PET-MAD-S 1.6+D3(BJ) (machine-learned potential) run on Ga4SiGeSe2 [#82] finished: shear modulus (Hill average) = 32.12 GPa, Young's modulus (Hill average) = 81.96 GPa, highest zone-centre vibration of the computed cell = 404.8 cm⁻¹, Poisson's ratio (Hill average) = 0.276, longitudinal speed of sound in a polycrystal = 4.633 km/s, transverse speed of sound in a polycrystal = 2.578 km/s
PET-OMat-S (machine-learned potential) run on MnCo5P [#123] finished: shear modulus (Hill average) = 131.3 GPa, Young's modulus (Hill average) = 325.8 GPa, elastic constant C11 = 343.8 GPa, elastic constant C12 = 138.8 GPa, elastic constant C13 = 147.7 GPa, elastic constant C33 = 326.5 GPa
PET-MAD-S 1.6 (machine-learned potential) run on KYPo2 [P63/mmc] finished: shear modulus (Hill average) = 16.83 GPa, Young's modulus (Hill average) = 42.63 GPa, elastic constant C11 = 54.72 GPa, elastic constant C12 = 21.70 GPa, elastic constant C13 = 18.75 GPa, elastic constant C33 = 47.02 GPa
GFN1-xTB (tight binding) run on Ga5P3AsSb [#160] finished: shear modulus (Hill average) = 27.55 GPa, Young's modulus (Hill average) = 72.17 GPa, elastic constant C11 = 102.1 GPa, elastic constant C12 = 49.52 GPa, elastic constant C13 = 35.12 GPa, elastic constant C33 = 125.3 GPa
MACE-MPA-0 (machine-learned potential) run on Mg2Ta2O7 [#12] finished: shear modulus (Hill average) = 37.17 GPa, Young's modulus (Hill average) = 99.63 GPa, Poisson's ratio (Hill average) = 0.340, longitudinal speed of sound in a polycrystal = 5.229 km/s, transverse speed of sound in a polycrystal = 2.574 km/s, elastic Debye temperature = 356.5 K
MACE-MPA-0 (machine-learned potential) run on LuInNb2O8 [Cm] finished: shear modulus (Hill average) = 42.52 GPa, Young's modulus (Hill average) = 115.3 GPa, Poisson's ratio (Hill average) = 0.356, longitudinal speed of sound in a polycrystal = 5.849 km/s, transverse speed of sound in a polycrystal = 2.768 km/s, elastic Debye temperature = 375.5 K
SevenNet-l3i5 (machine-learned potential) run on LiLaS2 [#166] finished: shear modulus (Hill average) = 9.77 GPa, Young's modulus (Hill average) = 27.12 GPa, elastic constant C11 = 80.68 GPa, elastic constant C12 = 38.16 GPa, elastic constant C13 = 22.48 GPa, elastic constant C33 = 51.82 GPa
PET-MAD-S 1.6+D3(BJ) (machine-learned potential) run on Al4Te4BrClI2 [P1] finished: shear modulus (Hill average) = 6.64 GPa, Young's modulus (Hill average) = 16.82 GPa, highest zone-centre vibration of the computed cell = 512.6 cm⁻¹, energy of mixing from Al2Te2ClI and Al2Te2BrI in the Cm structure = 0.346 meV/atom, Poisson's ratio (Hill average) = 0.268
SevenNet-0 (machine-learned potential) run on chalcopyrite LGSe finished: shear modulus (Hill average) = 14.71 GPa, Young's modulus (Hill average) = 38.23 GPa, elastic constant C11 = 44.90 GPa, elastic constant C12 = 21.79 GPa, elastic constant C13 = 27.20 GPa, elastic constant C33 = 44.73 GPa
DFT-PBEsol run on MgZn3STe3 [Pmm2] finished: shear modulus (Hill average) = 20.81 GPa, Young's modulus (Hill average) = 54.80 GPa, highest zone-centre vibration of the computed cell = 284.4 cm⁻¹, Poisson's ratio (Hill average) = 0.317, longitudinal speed of sound in a polycrystal = 3.962 km/s, transverse speed of sound in a polycrystal = 2.052 km/s
MACE-MPA-0 (machine-learned potential) run on KRbLaYS4 [#10] finished: shear modulus (Hill average) = 23.25 GPa, Young's modulus (Hill average) = 57.80 GPa, highest zone-centre vibration of the computed cell = 258.8 cm⁻¹, Poisson's ratio (Hill average) = 0.243, longitudinal speed of sound in a polycrystal = 4.458 km/s, transverse speed of sound in a polycrystal = 2.597 km/s
PET-OMAD-S (machine-learned potential) run on MgY3N [#221] finished: shear modulus (Hill average) = 50.68 GPa, Young's modulus (Hill average) = 124.2 GPa, elastic constant C11 = 132.4 GPa, elastic constant C12 = 46.97 GPa, elastic constant C44 = 56.78 GPa, Poisson's ratio (Hill average) = 0.226
PET-OMAD-S (machine-learned potential) run on Al2GaBAs4 [#25] finished: shear modulus (Hill average) = 45.36 GPa, Young's modulus (Hill average) = 113.7 GPa, highest zone-centre vibration of the computed cell = 576.1 cm⁻¹, Poisson's ratio (Hill average) = 0.253, Vickers hardness (empirical estimate) = 6.850 GPa, longitudinal speed of sound in a polycrystal = 5.558 km/s
PET-OMAD-S (machine-learned potential) run on scandium monotelluride (ScTe) [#187] finished: shear modulus (Hill average) = 48.23 GPa, Young's modulus (Hill average) = 117.4 GPa, elastic constant C11 = 113.8 GPa, elastic constant C12 = 29.08 GPa, elastic constant C13 = 47.10 GPa, elastic constant C33 = 163.2 GPa
optB88-vdW run on SnGeSe4 [C2/m] finished: shear modulus (Hill average) = 15.24 GPa, Young's modulus (Hill average) = 39.49 GPa, Poisson's ratio (Hill average) = 0.296
PET-OMAD-S (machine-learned potential) run on Ba2SrSeO6 [#225] finished: shear modulus (Hill average) = 56.46 GPa, Young's modulus (Hill average) = 145.2 GPa, Poisson's ratio (Hill average) = 0.285, longitudinal speed of sound in a polycrystal = 5.529 km/s, transverse speed of sound in a polycrystal = 3.030 km/s, elastic Debye temperature = 412.4 K
PET-MAD-S 1.6 (machine-learned potential) run on K2SnSTe2 [#156] finished: shear modulus (Hill average) = 7.42 GPa, Young's modulus (Hill average) = 20.37 GPa, elastic constant C11 = 32.87 GPa, elastic constant C12 = 23.68 GPa, elastic constant C13 = 19.09 GPa, elastic constant C33 = 52.68 GPa
DFT-PBEsol run on Cu2MgIn2Se5 [#8] finished: shear modulus (Hill average) = 20.02 GPa, Young's modulus (Hill average) = 53.94 GPa, Poisson's ratio (Hill average) = 0.347, longitudinal speed of sound in a polycrystal = 4.035 km/s, transverse speed of sound in a polycrystal = 1.951 km/s, elastic Debye temperature = 224.8 K
PET-OMAD-S (machine-learned potential) run on SrCaAuBi [#216] finished: shear modulus (Hill average) = 20.18 GPa, Young's modulus (Hill average) = 52.27 GPa, elastic constant C11 = 83.36 GPa, elastic constant C12 = 22.02 GPa, elastic constant C44 = 15.16 GPa, Poisson's ratio (Hill average) = 0.295
MACE-MPA-0+D3(BJ) (machine-learned potential) run on Cd2SiGeN4 [#82] finished: shear modulus (Hill average) = 64.14 GPa, Young's modulus (Hill average) = 169.6 GPa, highest zone-centre vibration of the computed cell = 798.9 cm⁻¹, energy of mixing from CdGeN2 and CdSiN2 in the I-42d structure = -0.276 meV/atom, Poisson's ratio (Hill average) = 0.322, longitudinal speed of sound in a polycrystal = 6.210 km/s
DFT-PBEsol run on CdZn3O4 [#38] finished: shear modulus (Hill average) = 27.02 GPa, Young's modulus (Hill average) = 75.38 GPa, Poisson's ratio (Hill average) = 0.395, longitudinal speed of sound in a polycrystal = 5.183 km/s, transverse speed of sound in a polycrystal = 2.159 km/s
PET-OMat-S (machine-learned potential) run on InGaMgO4 [#74] finished: shear modulus (Hill average) = 60.79 GPa, Young's modulus (Hill average) = 159.2 GPa, Poisson's ratio (Hill average) = 0.310, longitudinal speed of sound in a polycrystal = 6.410 km/s, transverse speed of sound in a polycrystal = 3.364 km/s, elastic Debye temperature = 488.6 K
MACE-MPA-0 (machine-learned potential) run on Mg2In3GaO8 [R-3m] finished: shear modulus (Hill average) = 58.20 GPa, Young's modulus (Hill average) = 152.1 GPa, elastic constant C11 = 217.3 GPa, elastic constant C12 = 93.69 GPa, elastic constant C13 = 80.69 GPa, elastic constant C33 = 237.7 GPa
PET-OMat-S+D3(BJ) (machine-learned potential) run on Ga5AlSb6 [P31m] finished: shear modulus (Hill average) = 27.95 GPa, Young's modulus (Hill average) = 70.70 GPa, elastic constant C11 = 88.95 GPa, elastic constant C12 = 34.22 GPa, elastic constant C13 = 24.48 GPa, elastic constant C33 = 107.2 GPa
PET-OMat-S (machine-learned potential) run on ZrTi2MoGe2 [P4mm] finished: shear modulus (Hill average) = 55.57 GPa, Young's modulus (Hill average) = 147.0 GPa, elastic constant C11 = 167.7 GPa, elastic constant C12 = 118.7 GPa, elastic constant C13 = 108.7 GPa, elastic constant C33 = 252.7 GPa
PET-MAD-S 1.6 (machine-learned potential) run on Al2AsSb [#31] finished: shear modulus (Hill average) = 33.32 GPa, Young's modulus (Hill average) = 83.84 GPa, Poisson's ratio (Hill average) = 0.258, Vickers hardness (empirical estimate) = 5.032 GPa, longitudinal speed of sound in a polycrystal = 5.059 km/s, transverse speed of sound in a polycrystal = 2.889 km/s
DFT-PBEsol run on Be2HgZn3O6 [#156] finished: shear modulus (Hill average) = 32.53 GPa, Young's modulus (Hill average) = 90.78 GPa, elastic constant C11 = 174.9 GPa, elastic constant C12 = 110.7 GPa, elastic constant C13 = 107.4 GPa, elastic constant C33 = 356.2 GPa
MACE-MPA-0+D3(BJ) (machine-learned potential) run on Be2CdHgS4 [#82] finished: shear modulus (Hill average) = 31.97 GPa, Young's modulus (Hill average) = 84.50 GPa, elastic constant C11 = 111.2 GPa, elastic constant C12 = 66.94 GPa, elastic constant C13 = 66.79 GPa, elastic constant C33 = 91.86 GPa
DFT-PBEsol run on Si3Ge2Sn [#156] finished: shear modulus (Hill average) = 42.44 GPa, Young's modulus (Hill average) = 106.1 GPa, elastic constant C11 = 128.2 GPa, elastic constant C12 = 45.93 GPa, elastic constant C13 = 34.56 GPa, elastic constant C33 = 151.9 GPa
PET-MAD-S 1.6+D3(BJ) (machine-learned potential) run on BaCa2Pb3S6 [#12] finished: shear modulus (Hill average) = 31.81 GPa, Young's modulus (Hill average) = 79.76 GPa, highest zone-centre vibration of the computed cell = 259.3 cm⁻¹, energy of mixing from CaPbS2 and BaPbS2 in the R-3m structure = 15.48 meV/atom, Poisson's ratio (Hill average) = 0.254, longitudinal speed of sound in a polycrystal = 4.213 km/s
PET-MAD-S 1.6 (machine-learned potential) run on Ir4Sn3Pb5 [#215] finished: shear modulus (Hill average) = 29.40 GPa, Young's modulus (Hill average) = 79.61 GPa, highest zone-centre vibration of the computed cell = 150.0 cm⁻¹, energy of mixing from IrSn2 and IrPb2 in the Fm-3m structure = 25.31 meV/atom, Poisson's ratio (Hill average) = 0.354, longitudinal speed of sound in a polycrystal = 3.190 km/s
DFT-PBEsol run on Li5InO4 [#10] finished: shear modulus (Hill average) = 59.46 GPa, Young's modulus (Hill average) = 148.7 GPa, Poisson's ratio (Hill average) = 0.251, longitudinal speed of sound in a polycrystal = 6.785 km/s, transverse speed of sound in a polycrystal = 3.914 km/s